[r2SCAN+rVV10] SiCl4 adsorbed on fluorinated α-Al2O3(1-102) with 8.2 terminal F and 8.2 bridging F per nm², adsorbed without dissociation, 0.82/nm² (remark: not checked against measurements; the surface is metastable, as it has a lower form; at best metastable, as a reacted form is lower in r2SCAN+rVV10): adsorption energy (negative if bound) = -1.33 eV
[r2SCAN+rVV10] CoCp(CO)2 adsorbed on dried amorphous SiO2, with strained, exposed Si and 1.4 free OH per nm², adsorbed without dissociation, 0.69/nm² (remark: this method missed its lab check; one small patch, and a learned potential made the glass; the surface is metastable, as it has a lower form; at best metastable, as a reacted form is lower in r2SCAN+rVV10): adsorption energy (negative if bound) = -0.85 eV
[HSE06-D3//r2SCAN+rVV10] SF6 on Si(111) terminated by one H atom per surface Si atom, adsorbed without dissociation, 0.87/nm² (remark: not checked against measurements): adsorption energy (negative if bound) = -0.18 eV
[vdW-DF2] EtCOOH adsorbed on Mo(110), with half a layer of O in threefold hollows (2×1), coverage 0.89 per nm², intact (remark: not checked against measurements): adsorption energy (negative if bound) = -1.06 eV
[r2SCAN+rVV10//rev-vdW-DF2] Rh(acac)3(ads) on Rh(111) at a precoverage of 7.6 H nm⁻², 1.57 nm² cell, acac: acetylacetonate (remark: the same calculation in rev-vdW-DF2 missed its lab check on clean surfaces; the slab's lower magnetic state isn't used): adsorption energy (negative if bound) = -3.07 eV, change in adsorption energy from the clean surface (positive if weaker) = 0.20 eV
[rev-vdW-DF2] adsorbed HF on Ru(0001) (remark: this method missed its lab check): adsorption energy (negative if bound) = -0.22 eV
[rev-vdW-DF2//r2SCAN+rVV10] atomic Cl adsorbed on AlN(10-10), with one NH2 on each top Al and one H on each top N, coverage 1.08 per nm² (remark: not checked against measurements): adsorption energy (negative if bound) = -1.71 eV, adsorption energy (against half a free Cl2 molecule) = -0.29 eV
[r2SCAN+rVV10//rev-vdW-DF2] Al(N(CH3)2)2(acac) adsorbed on Al-terminated RuAl(100), acac: acetylacetonate (remark: the same calculation in rev-vdW-DF2 missed its lab check): adsorption energy (negative if bound) = -3.45 eV, formation energy (against Al(s), CH4(g), H2O(g), NH3(g) and H2(g)) = 4.44 eV
[r2SCAN+rVV10] H2S on β-Si3N4(0001) with 6.0 Cl and 6.0 NH per nm², adsorbed without dissociation, 0.67/nm² (remark: not checked against measurements): adsorption energy (negative if bound) = -0.16 eV
[RPBE-D3//r2SCAN+rVV10] acetic acid adsorbed on bare monoclinic HfO2(-111), adsorbed without dissociation, 0.76/nm² (remark: at best metastable, as a reacted form is lower in r2SCAN+rVV10): adsorption energy (negative if bound) = -0.91 eV
[r2SCAN+rVV10] SiHMe3 adsorbed on Ge(100)-(2×1), with one H on each dimer atom, coverage 0.78 per nm², intact (remark: not checked against measurements): adsorption energy (negative if bound) = -0.30 eV
[r2SCAN+rVV10] AsH3 on TiN(111) with surface NH groups at full coverage in the next nitrogen lattice positions, adsorbed without dissociation, 1.08/nm² (remark: not checked against measurements; an idealized termination): adsorption energy (negative if bound) = -0.23 eV
[r2SCAN+rVV10] hexafluorobutadiene adsorbed on 4H-SiC(0001), with one OH on each top Si atom, adsorbed without dissociation, 1.02/nm² (remark: not checked against measurements; an idealized termination): adsorption energy (negative if bound) = -0.51 eV
[rev-vdW-DF2//r2SCAN+rVV10] MeOH adsorbed on Si0.5Ge0.5(100)-(2×1), with one H on each dimer atom, coverage 0.82 per nm², intact (remark: not checked against measurements; one random arrangement of the alloy): adsorption energy (negative if bound) = -0.27 eV
[rev-vdW-DF2] atomic Cl adsorbed on Ir(111) precovered with 7.8 CO per nm², 1.03 nm² cell (remark: this method missed its lab check on clean surfaces; the layer rearranges into a higher form than its reference, and a lower one may exist): adsorption energy (negative if bound) = -2.87 eV, change in adsorption energy from the clean surface (positive if weaker) = 0.35 eV
[r2SCAN+rVV10//rev-vdW-DF2] MoO2Cl2 adsorbate on a tetragonal MoSi2(112) slab with Si termination and a pre-existing Cl adlayer of 8.1 atoms nm⁻², surface cell area 1.24 nm² (remark: the same calculation in rev-vdW-DF2 missed its lab check on clean surfaces; the surface itself rearranges; the layer rearranges into a higher form than its reference, and a lower one may exist; it may split as it lands; the layer has a lower arrangement that the search missed; may include a further rebuilding of the surface): adsorption energy (negative if bound) = -1.40 eV